DFT results

ZnAl3GeN5 (Cm), ion: Cu, by: interstitial, directions: 1
functional: a search for hops corrected in HSE06 (with a learned potential, which alone relaxed some or all structures)
remark: here with no correction for the supercell's size
lowest barrier to long-range interstitial Cu migration with the HSE06 hybrid functional: 1.91 eV

ZnCoO3 (C2/c)
functional: HSE06
computed min. direct gap: 2.01 eV
density ρ: 5.72 g/cm³
formation energy ΔEcp relative to the most competing phases: 246 meV/atom

Cu5TeS3 (Pnma)
functional: r2SCAN
magnetic moment: 0.00 μ_B/atom

CuNi12O6(OH)10F4 (C2/m)
functional: r²SCAN+U
computed band gap Eg: 0.00 eV

α-GaO(OH) (Pnma)
functional: HSEsol
computed band gap Eg: 5.65 eV
experimental value: GaO(OH) (α, Pnma): optical gap = 5.27 eV (direct allowed transition, sol-gel dip-coated film on quartz, UV-VIS absorption)

MgZn3Se4 (I-42m)
functional: r2SCAN
ΔEf: -0.99 eV/atom

Ba5Ta6O18 (Pmmm)
functional: r2SCAN
ΔEf: -3.19 eV/atom

CoOs3Si4 (Im-3m)
functional: r2SCAN
ΔEf: -0.27 eV/atom

Ho2ScHfRe4Os4(01-11) surface (P3m1)
functional: r2SCAN
specific surface energy: 2.69 J m-2

V2O5·H2O (P1)
functional: HSE06
computed min. direct gap: 3.27 eV

BaCdZnAs2 (Cmme)
functional: the study of doping limits (r²SCAN+rVV10, against HSE06's band edges)
E_pin(p-type) − E_VBM: -0.90 eV
n-type Fermi-level limit below EC: -0.08 eV

Zn2SnSiN4 (Pmn21)
functional: DD-r²SCANH with spin-orbit coupling
minimum direct energy gap less the fundamental gap with the dielectric-dependent hybrid DD-r²SCANH: 0.00 eV

Nb2Ni5Cu(001) surface (Pm)
functional: r2SCAN
H adsorption energy (r2SCAN): -0.71 eV
N adsorption energy (r2SCAN): -0.99 eV
r²SCAN adsorption energy difference ΔE_H* − ΔE_N*: 0.28 eV

wurtzite CoO
functional: r²SCAN+U
density ρ: 5.21 g/cm³
formation energy ΔEcp relative to the most competing phases: -72 meV/atom
experimental value: CoO (NaCl structure, Fm-3m): density = 6.438 g/cm³

PmCuO2 (R-3m)
functional: the study of doping limits (r²SCAN, against HSE06's band edges)
E_pin(p-type) − E_VBM: 0.28 eV
n-type Fermi-level limit below EC: 1.16 eV

La3SiN4 (I4/mcm), He in an interstitial position
functional: r2SCAN
interstitial helium binding energy: -1.00 eV
effective volume of one added helium atom: 3.3 Å³
Δμ_tot of the cell upon incorporation of a single He atom: 0.00 Bohr magnetons

CsTaN2 (I-42d)
functional: r²SCAN+rVV10
magnetic moment: 0.00 μ_B/atom

MgRu2OsSi4 (P-1)
functional: r²SCAN+rVV10
density ρ: 7.85 g/cm³
formation energy ΔEcp relative to the most competing phases: -29 meV/atom
E_coh per atom: 5.95 eV/atom

TiSi2O6 (Pbcn)
functional: HSE06
magnetic moment: 0.00 μ_B/atom

La2Rh (Pnma)
functional: r2SCAN
volume per atom: 28.4 Å³ per atom

Rb2WO4 (C2/m)
functional: r2SCAN
ΔEf: -2.36 eV/atom

AlZrTe (P4/nmm)
functional: r2SCAN
incompressibility: 86 GPa

Ta3Ga (P4/nmm)
functional: r2SCAN
magnetic moment: 0.00 μ_B/atom

Ce3HfO8 (C2/c)
functional: r2SCAN
incompressibility: 152 GPa

Ba5In2Hf2O11F2(001) surface (I4/mmm)
functional: r2SCAN
IP: 3.46 eV

Ni2RuRe3O11F (Amm2)
functional: PBE0
volume per atom: 10.8 Å³ per atom

Np4CN3 (Pm-3m)
functional: r2SCAN
density ρ: 13.33 g/cm³
E_coh per atom: 6.15 eV/atom

Rb2TeSe3 (P213)
functional: HSE06
computed band gap Eg: 2.31 eV

Li2FeAlO4(111) surface (C2221)
functional: r²SCAN+U
remark: may be polar
specific surface energy: 1.40 J m-2

Nb2S (Fmm2)
functional: r²SCAN+D4
incompressibility: 184 GPa

Sc4Ta2C5 (P2/m)
functional: r2SCAN
incompressibility: 179 GPa

Zr2MoSi2(111) surface (P4/mbm)
functional: r2SCAN
WF: 4.16 eV